First-principles data

[SevenNet-l3i5 (machine-learned potential)] CuNi4In (P-6m2) (remark: without LO-TO splitting): maximum zone-center phonon frequency (no LO-TO splitting) = 270 1/cm
[r²SCAN] VW3N5 (Cm), at the lattice parameters of Nb3VN5: net magnetization = 0.26 μB/atom
[r²SCAN] Ba2Cu4Sn3Bi (P-4m2), (100) plane strained biaxially by +2% (remark: doubtful): mean density of states in a window of roughly ±0.2 eV centred on E_F = 0.511 states/eV per atom
[r²SCAN] SiGeO4 (I-4): G_VRH = 25.79 GPa, modulus of elasticity (Hill average) = 59.20 GPa, C11 = 70.73 GPa, C12 = -17.79 GPa, C13 = 22.42 GPa
[MACE-MPA-0 (machine-learned potential)] VRe2 (Fd-3m), at the lattice parameters of VMn2: G_VRH = 187.8 GPa, modulus of elasticity (Hill average) = 528.0 GPa, C11 = 1076 GPa, C12 = 860.0 GPa, C44 = 272.2 GPa, Poisson's ratio from the Hill-averaged bulk and shear moduli = 0.406
[MACE-MPA-0 (machine-learned potential)] Y3O (R-3c): average volume per atom = 23.3 A^3/atom
[HSE] Au5Cu (P-62m): mean density of states in a window of roughly ±0.2 eV centred on E_F = 0.232 states/eV per atom
[PET-MAD-S 1.6 (machine-learned potential)] BaPtSn (P213) (remark: without LO-TO splitting): maximum zone-center phonon frequency (no LO-TO splitting) = 203 1/cm
[GGA-PBEsol] Cd4PbS3Te2 (Cm): m_h* (harmonic average over directions) = 1.296 m0
[HSE] SrCo2Ga2 (Fddd) (remark: doubtful: the gap is so narrow that the bands may be inverted): conduction-band effective mass = 0.22 m0
[r²SCAN] TiCoSi (Pnma), -2% [100] uniaxial strain: average volume per atom = 12.7 A^3/atom
[MACE-MPA-0 (machine-learned potential)] Co4Ni5In (P4/mmm): G_VRH = 77.93 GPa, modulus of elasticity (Hill average) = 204.0 GPa, C11 = 286.6 GPa, C12 = 86.25 GPa, C13 = 156.9 GPa, C33 = 226.9 GPa
[GGA-PBEsol] Cu8Ga (I4/mmm), -1% uniaxial strain along [001]: average volume per atom = 11.7 A^3/atom
[HSE] Ta2W3Mo2 (R-3m): K_0 = 284 GPa
[PET-OMat-S (machine-learned potential)] Ti2NbWC3 (Cm): K_0 = 228 GPa
[PET-OMat-S (machine-learned potential)] TaV2MoO6 (R3) (remark: doubtful: it relaxed to a cell whose proportions differ from the given one's by over 8%): average volume per atom = 12.0 A^3/atom
[GGA-PBEsol] RePd5 (Cmmm), (001) plane strained biaxially by +1.2%: average volume per atom = 14.6 A^3/atom
[PET-OMat-S (machine-learned potential)] NbTaCr2C4 (R-3m): average volume per atom = 10.1 A^3/atom
[GGA-PBEsol] Zn4SSe3 (Amm2): m_h* (harmonic average over directions) = 0.289 m0
[GGA-PBEsol] Ti2V3Fe (R-3m): mean density of states in a window of roughly ±0.2 eV centred on E_F = 0.886 states/eV per atom, G_VRH = 64.06 GPa, modulus of elasticity (Hill average) = 172.3 GPa, C11 = 259.4 GPa, C12 = 130.9 GPa, C13 = 155.1 GPa
[MACE-MPA-0 (machine-learned potential)] LaY2RhPd2Ge3 (Amm2): lowest zone-center optical phonon frequency (negative if imaginary) = 80.18 1/cm
[r²SCAN] In2AlSb3 (I4/mmm), -3% uniaxial strain along [110]: mean density of states in a window of roughly ±0.2 eV centred on E_F = 0.536 states/eV per atom, energy difference ΔE with respect to the unstrained lattice = 8.685 meV per atom, uniaxial stress (+ tensile, − compressive) = -3.792 GPa
[HSE06+BSE] Cs3MoO3H3 (R3), +1% [1-100] uniaxial strain: E_B of the lowest-lying direct exciton = 1.801 eV, energy of the first bright exciton = 2.766 eV
[r²SCAN] CaBi2O6 (P-31m), (10-10) plane strained biaxially by -1%: average volume per atom = 14.6 A^3/atom